First-principles data

According to r2SCAN+rVV10, a surface Ru atom (bonded to H and 9 Ru; 1.2 Å below the adsorbate-free surface's top heavy atom) beside the adsorbed product of the step N2H4 → NHNH2* + H* (N2H4 dissociates at a bond to H) on Ru(0001), with a quarter layer of O in hcp hollows (2×2) (coverage 0.99 per nm²) (remark: the product may have lower forms) has an internuclear distance of the ruthenium-hydrogen bond of 1.85 angstrom, a smallest bonded Ru–Ru distance of 2.57 angstrom and a length of the longest ruthenium–ruthenium bond of 2.74 angstrom.